With r²SCAN, we obtain for orthorhombic CdCaK2P2 (space group Ibam) a formation energy from the elements of -0.74 eV atom⁻¹.
With r2SCAN+rVV10, we obtain for hexagonal LuBr3 (space group P63/mmc) a net magnetic moment μ of 0.00 μB/atom.
Calculations on monoclinic CuBSeS (space group Cc) (carriers: holes) with a thermal average over PBEsol's bands (fitted to HSE06's, with spin-orbit coupling) yield a m*_h,cond (HSE06 bands) of 0.432 m_0.
Calculations on trigonal MoIn2S2 (space group P3m1) with r2SCAN+rVV10 yield a current spin polarization P (majority minus minority) of 0.0 %, a √⟨v_F²⟩ of 11.36 10⁵ m/s, a lowest Drude plasma frequency in any crystal direction of 0.32 eV, a ρλ product of 22.2 10⁻¹⁶ Ω m², a ρλ figure of merit along the optimum axis of 14.9 10⁻¹⁶ Ω m² and a max. eigenvalue of the ω_p tensor of 6.47 eV.
Calculations on Cs2Pb2ClF5 (space group Imm2) with r2SCAN+rVV10 yield an ε_s of 15.6.
With GGA-PBEsol, we obtain for Ti4CNF4 (space group P2/m) a formation energy from the elements of -2.43 eV atom⁻¹.
With r2SCAN+rVV10, we obtain for YBi2S4Br (space group C2/m) a density of 5.96 g/cc, a decomposition energy (negative if stable) of 14 meV/atom and an energy of cohesion of 4.04 eV atom⁻¹.
Calculations on InLiSi2O6 clinopyroxene with r²SCAN yield an electron effective mass m* of 0.48 m_0.